DFT results

Stillinger-Weber (force field) run on Hg₃SeTe₂ in I4̄m2, tetragonal, -2.25% uniaxial strain along [100] finished: volume per atom = 32 Å³/atom
PET-MAD-S 1.6 (machine-learned potential) run on AgSeF₆ in Fm3̄m, cubic finished: volume per atom = 18 Å³/atom
mTASK run on InBiOTe in Cmme, at 1.5 GPa finished: N(E) within ~0.2 eV of EF = 0.364 states/eV per atom
TM run on In₂CuO₄ in I4/mmm, tetragonal finished: volume per atom = 12 Å³/atom
GGA-PBEsol run on Cs₂Rb₂BeAsP in R3m, rhombohedral finished: calculated energy gap = 0.8 eV
SevenNet-0 (machine-learned potential) run on ordered Sn₀.₂Ge₀.₈S₀.₄Te₀.₆ in Cm, monoclinic (remark: doubtful: it relaxed to a cell whose proportions differ from the given one's by over 8%) finished: Hill shear modulus = 15.68 GPa, aggregate Young's modulus Y (VRH) = 39.95 GPa, Poisson's ratio from the Hill-averaged bulk and shear moduli = 0.274, longitudinal wave speed cL in a polycrystal = 3.112 km s⁻¹, transverse acoustic velocity vT in polycrystalline form = 1.736 km s⁻¹, elastic Debye temperature θD = 191.1 K
GGA-PBEsol run on HfTa₂Al₄ in I4/mmm, tetragonal finished: volume per atom = 17 Å³/atom
PET-OMat-S (machine-learned potential) run on Ti3Si4C7 in R3m, +1% biaxial strain in the (10-10) plane finished: volume per atom = 12 Å³/atom
GAM run on ZnFeP₂O₇ in P1, triclinic finished: magnetic moment per atom = 0.4 Bohr magnetons per atom
GGA-PBEsol run on Al₆As₅Sb in P4̄m2, tetragonal, at 2 GPa finished: volume per atom = 23 Å³/atom
MACE-MPA-0 (machine-learned potential) run on AgZnAsO₄ in I4̄, tetragonal finished: lowest optical phonon frequency at Γ (imaginary shown as negative) = 52.51 1/cm
LDA run on yttrium oxyselenide in I4/mmm, tetragonal finished: calculated energy gap = 2.0 eV